At the r²SCAN on r²SCAN+rVV10 geometries level, an O atom (bonded to O; one of 2 alike) of gaseous ozone (O3) (free molecule) shows an atoms-in-molecules (AIM) charge on O in the ground state of -0.10 e and a final-state partial charge on O from Bader analysis, including the charge of the core hole of 0.10 e.
At the HSE06 on r²SCAN geometries level, the I1-type BSF on (0001) in AlN [P6_3mc, no. 186] (remark: not checked against measurements) shows a fault energy per unit area of 116 mJ/m².
At the PBE0-D3(BJ) level, the gas-phase reaction In(NH2)(NMe2)2 → In(NMe2)2 + NH2 shows an In-N bond length to the leaving ligand in the reactant of 2.032 Å, a total Mayer-Wiberg bond order to the leaving ligand of 0.91, a relaxed bond force constant k_relaxed for the bond that dissociates of 236 N/m, a Bader fragment charge of the leaving ligand before dissociation of -0.53 e and a ΔE_elec for dissociation into unrelaxed fragments of 307 kJ mol⁻¹.
At the r²SCAN-D4//ωB97X-D3(BJ) level, gaseous Mo(CO)6 (name: hexacarbonylmolybdenum) shows an IP_vert of 8.80 eV and an adiabatic ionization energy (AIE) of 8.61 eV.
According to r²SCAN with half a core hole, an O atom (neighbours Ga at 1.82 Å (which has 5 O), Ga at 1.91 Å (5 O), Ga at 2.20 Å (6 O)) in amorphous Ga2O3 (defect-free, quenched sample 4, rearranged to a lower form, 1 eV broadening, energy scale calibrated to ZnO's measured peak) (remark: not checked against measurements; a learned potential made the glass) has a peak absorption cross section at the oxygen K edge (1st peak out of 2) of 1.31 Mb and a cross section at the 2nd of 2 maxima in the O K-edge NEXAFS of 0.78 Mb.
According to r²SCAN, S at the Cu(111)/Al-terminated wurtzite AlN(0001) coincidence interface (most compressed Cu site, solute density 1/0.72 nm⁻², coincidence cell 13:9, twist 13.9°, ε(AlN) = -2.2%, -2.2%) (remark: not checked against measurements; an idealized interface, with no sites tried inside the AlN) has an E_seg vs. substitutional solute in bulk Cu (E_seg < 0: segregation favored) of -0.10 eV.
At the r²SCAN+rVV10 on rescaled PBEsol geometries level, a (301) slab of Cu [Fm-3m, no. 225] (unreconstructed (100) vicinal) (remark: not checked against measurements) shows a surface formation energy of 2.16 J/m2. Measurements on Cu (Fm-3m) find a mean surface energy of 1.6 J/m² (just below melting point, approximate).
According to r²SCAN+rVV10//rev-vdW-DF2, the reaction W(CH3)6(g) + 2 SiH4(g) → WSi2(s) + 4 H2(g) + 6 CH3(g) (remark: this method missed its lab check, putting depositions too far uphill) has a ΔE_elec of reaction of 5.22 eV, a thermodynamic driving force as ΔG of reaction at 200 °C, each gas at 1 bar of -0.09 eV, a thermodynamic driving force as ΔG of reaction at 300 °C, each gas at 1 bar of -1.05 eV and a thermodynamic driving force as ΔG of reaction at 400 °C, each gas at 1 bar of -2.01 eV.
According to vdW-DF2, Si2Cl6/(2×1)-O/W(110) with half a monolayer of threefold-site O (coverage 0.88 per nm², reacted: split into Si2Cl4 (on O and W) and 2 × Cl (on W), 2 Si-Cl bonds opened) (remark: not checked against measurements; other products may be lower) has a ΔE_ads, reactive, from the gas phase (exothermic < 0) of -1.19 eV.
According to ωB97M-V//ωB97X-D3(BJ), the gas-phase abstraction Rh(C2H4)2(acac) + OH → Rh(CH3C(O)CHC(CH2)O)(C2H4)2 + H2O (acac: acetylacetonate) has an Eckart transmission coefficient for the highest-energy transition state at 100 °C of 1.5, an Eckart transmission coefficient for the highest-energy transition state at 200 °C of 1.3, an Eckart transmission coefficient for the highest-energy transition state at 300 °C of 1.2 and an Eckart transmission coefficient for the highest-energy transition state at 400 °C of 1.1.
At the RPBE//rev-vdW-DF2 level, *MoO2Br2 + *SiCl3 → *MoO2Br + *SiBrCl3 on Si-terminated tetragonal-phase MoSi2(112) (remark: further bonds break past the saddle) shows an Ea relative to separately adsorbed reactants of 1.00 eV.
According to LC-ωPBE-D3(BJ)/SMD//B3LYP-D4, H3O⁺-assisted hydrolysis of SiF3–OSiF3 (a cluster mimicking SiO2) at the Si–O bond in water (3 additional explicit water molecules, 1 M etchant, associative mechanism) (remark: this method missed its lab check; the change with temperature is unreliable; probably too high, as the hydronium must stay beside the bond) has a log10 k (Eyring, per bond, k in s⁻¹, 80 °C, 1 M etchant) of 0.9 and a log10 k (Eyring, per bond, k in s⁻¹, 160 °C, 1 M etchant) of 1.2.
At the LAK on r²SCAN geometries level, interstitial H (charge 0; as H on metal; nearest metals Zn at 1.8 Å, Zn at 1.8 Å, Zn at 2.1 Å, Zn at 2.4 Å and Ga at 3.0 Å) in In-Ga-Zn oxide (amorphous, 1:3:6 metal atomic ratio) (remark: not checked against measurements; a learned potential made the glass; the structure isn't a minimum in HSE06; this form is never the stable one in HSE06) shows an rms EPR linewidth ΔB_rms (whole pattern, In, Ga and H hyperfine structure) of 11.4 mT, a standard deviation σ of the entire In, Ga and H hyperfine pattern in ESR after removing the nucleus with the largest contribution of 5.7 mT and a participation ratio P of the spin distribution (~150-atom cell, whole cell = 1) of 0.079.
At the harmonic transition-state theory on optB88-vdW//rev-vdW-DF2 level, Ti(C5H5)Cl3(ad) + AlCl3(ad) → Ti(C5H5)Cl2(ad) + AlCl4(ad) on Al3Ti(110) (Al-terminated) (remark: the same calculation in rev-vdW-DF2 missed its lab check on barriers; a lower path, on which other bonds change too, may exist) shows a 200 °C forward rate constant per site at unit coverages, log10(k/s⁻¹) of 5.8, a 300 °C forward rate constant per site at unit coverages, log10(k/s⁻¹) of 6.8, a 400 °C forward rate constant per site at unit coverages, log10(k/s⁻¹) of 7.5 and a base-10 logarithm of the per-site reverse rate constant in s⁻¹ at 300 °C and unit coverages of 4.5.
At the r²SCAN+rVV10 level, Li_ad on free-standing ML 2H-MoSe2 (remark: such values missed their lab check) shows a transition level ε(+1/0) measured from the VBM of 1.19 eV, a donor ionization energy (+1/0) of 0.38 eV and a (+1/0) charge transition level relative to the vacuum level of -4.39 eV.
According to transition-state theory on r²SCAN+rVV10, the reaction [C8H18O3P]* + Ru(tmm)(CO)3 → [C8H18O3P]Ru(tmm)(CO)2* + CO (Ru(tmm)(CO)3 = tricarbonyl(trimethylenemethane)ruthenium) at a full inhibitor layer of octylphosphonic acid (bound by OctPO3H2 + OH* → PC8H18O3* + H2O; 0.7 per nm²) on methylated a-SiO2 slab modeling SiOCH, bearing 2.8 Si-CH3 groups and 1.4 OH groups per nm² (1.45 nm² surface unit cell, gas-phase pressure of 10 Pa) (remark: not checked against measurements; one patch of a glass that a learned potential made; the separated products may be too high; the slab may have a lower form; with estimated vibrations) has an Ea for desorption of the gaseous product (Arrhenius, 250 °C) of 0.18 eV, a log10 A (s⁻¹) for desorption of the gaseous product at 250 °C of 14.0 and a log10 of the desorption rate constant of the gaseous product in s⁻¹ at 250 °C of 12.3.
According to r²SCAN+rVV10, the reaction O(surface) + H2S(g) → S(surface) + H2O(g) on initially bare monoclinic ZrO2(-111), after replacing 3.0 O per nm² by S (1.33 nm² cell) (remark: not checked against measurements) has a mean ΔE_rxn from zero up to this coverage of -0.17 eV and a ΔEr averaged over the coverage interval starting at 1.5 nm⁻² and ending at this coverage of 0.06 eV.
According to binary-encounter-Bethe (BEB) theory on Hartree-Fock orbitals with an ωB97M-V threshold, gaseous Nb(O)H2 (name: dihydridooxoniobium) (remark: not checked against measurements; Hartree-Fock's electronic state may differ from DFT's) has a maximum total EI cross section of 6.97 Å² and a position of the maximum in the electron ionisation cross-section of 74 eV.
According to r²SCAN, an In atom (bonded to 5 O; 3.56 Å from the defect) at an O vacancy holding one H (charge +1; as H on metal; the missing O was bonded to 1 In and 3 Zn; nearest metals Zn at 1.9 Å, In at 1.9 Å, Zn at 2.0 Å, Zn at 3.1 Å and Zn at 3.2 Å) in reduced-density amorphous InGaZnO4 (ρ = 4.75 g cm⁻³) (remark: not checked against measurements; a learned potential made the glass; without the cell's charged background, about 0.2 eV higher per unit of positive charge; with the core hole its sign may differ) has an initial-state In 1s core-level binding energy shift relative to the In average in the defect-free film of 0.05 eV and an initial-state In 1s core-level binding energy shift relative to the same atom in the defect-free structure of -0.11 eV.
At the LAK on r²SCAN geometries level, an O atom (bonded to 2 In and 1 Ga; 2.62 Å from the defect) at an O vacancy holding two H (charge +2; as one H on metal and a hydroxyl; the missing O was bonded to 1 In, 1 Ga and 2 Zn; nearest metals Ga at 1.8 Å, Zn at 2.1 Å, In at 2.5 Å, Zn at 2.9 Å and Zn at 3.5 Å) in In-Ga-Zn oxide (amorphous, 4:2:3 metal atomic ratio) (remark: such values missed their lab check; a learned potential made the glass) shows a ¹⁷O quadrupolar coupling constant C_Q of -3.90 MHz.
At the ωB97X-D3(BJ) level, gaseous Si(iPr)F2 (name: difluoro(isopropyl)silicon) shows a distance from central Si to ligand C of 1.881 Å, a distance from central Si to ligand F of 1.606 Å, a ∠C–Si–F of 108 deg and a θ_F-Si-F of 106 deg.
According to DD-r²SCAN, Al on Ge's site in α-quartz GeO2 [P3121] (in its lowest form at each charge) (remark: not checked against measurements) has a lowest principal value of the elastic dipole tensor for q = -1, EF = E_VBM (positive = expansive) of 0.1 eV, a middle principal elastic dipole moment at charge -1, Fermi level at VBM (sign convention: positive expands the crystal) of 0.3 eV and an elastic dipole tensor, max. principal value (q = -1, EF at VBM, > 0 for expansion) of 1.5 eV.
According to HSE06, an interstitial N2 molecule in amorphous In-Ga-Zn oxide (In:Ga:Zn = 2:1:1) (at a site beside a void where it rests at charge 0 as an N2 molecule, with N bonded to no metal, and N bonded to Zn at 2.43 Å, Fermi level at the conduction band minimum, against N2 gas) (remark: a learned potential made the glass; not checked against measurements; without dispersion; one site in one model) has a defect formation energy, q = 0 of 0.54 eV.
At the LDA level, anatase TiO2 with 1 W for Ti and 2 N for O in 8 formula units (lowest arrangement found, stress-free, space group Cm, the ideal anatase cell's axes a ≤ b, single domain at 0 K and fixed strain) (remark: the same calculation in r2SCAN+rVV10 missed its lab check) shows a secant permittivity along b between ±1 MV/cm of 54.2, an induced polarization along b at 1 MV/cm (stiffer sense) of 4.51 μC/cm2, a Wst (1 MV/cm, E ∥ b, stiffer sense) of 2.22 J/cm³, an induced polarisation along the b axis at 1 MV/cm (softer polarity) of 4.92 μC/cm2 and an energy storage density at 1 MV/cm along b, in the softer direction of 2.49 J/cm³.
According to r²SCAN+rVV10//rev-vdW-DF2, CH3CH2CH3 adsorbed on the Ir(211) surface (remark: the same calculation in rev-vdW-DF2 missed its lab check on binding energies) has a harmonic ΔG_ads at 200 °C, 10 Pa of 0.36 eV, a harmonic ΔG_ads at 300 °C, 10 Pa of 0.59 eV and a harmonic ΔG_ads at 400 °C, 10 Pa of 0.81 eV.
At the PBEsol level, planar-constrained hexagonal h-GaN with 12.5% of the cations replaced by Zn and 12.5% by Ti (fully relaxed Ga36Zn6Ti6N48 supercell, one special quasi-random structure) (remark: not checked against measurements) shows a unit-cell edge length a of 3.333 Å and a unit-cell dimension along the c axis of 4.663 Å.
According to ωB97M-V//r²SCAN+rVV10, the etch step *GaCl + *N + HF(g) + HF(g) → *GaCl-F + *N-H + HF(g) (HF splitting its H-F bond over GaCl and N, with a second HF as the proton's relay) on GaN(0001), with three Cl for every four top Ga atoms (N site, starting N-Ga bonds (Å): 1.93, 1.94, 1.95, 1.98, cell 1.05 nm²) (remark: not checked against measurements; a better way to the gas may need less; other bonds change too; the polar slab has an unscreened field; the product isn't quite the equation's) has a product desorption energy of 0.06 eV.
According to DD-PBE0 on HSE06 geometries, As_Zn in wurtzite ZnO (charge +2, spin 1/2, about C3v symmetry, nucleus: Zn with 4 O at 1.96 to 1.99 Å, 5.63 Å from the atom with the most spin, mean of 3 alike) (remark: this charge is never the stable one; the isotropic part lacks core polarization) has an isotropic part of the zinc-67 hyperfine coupling of 0.79 MHz and a ⁶⁷Zn anisotropic hyperfine constant b (A∥ = a + 2b) of 0.07 MHz.
According to ωB97M-V//ωB97X-D3(BJ), gaseous MoF3Cl (name: chlorotrifluoromolybdenum) has a GS spin multiplicity of 3.
According to r²SCAN+rVV10, a surface Si atom (bonded to 3 Si, and to C of the adsorbate; 0.4 Å below the adsorbate-free surface's top heavy atom) beside intact adsorbed HCOOH on Si(100)-p(2×2) (clean, buckled dimers) (coverage = 0.85/nm2) (remark: at best metastable, as a reacted form is lower) has a minimum bond distance r_min(Si–Si) of 2.33 Å, a length of the longest silicon–silicon bond of 2.34 Å and a surface–adsorbate Si–C bond length of 2.00 Å.
At the ωB97M-V//ωB97X-D3(BJ) level, SbH⁺ formation from gaseous SbHF⁺ by neutral loss of F (remark: not checked against measurements) shows an energy change on dissociation at 0 K of 4.12 eV.
At the ωB97M-V//ωB97X-D3(BJ) level, the gas-phase dissociation InH3(AsH3)⁺ (in loosely held pieces) → InH2(AsH3)⁺ + H (remark: not checked against measurements) shows an energy change on dissociation at 0 K of 1.50 eV.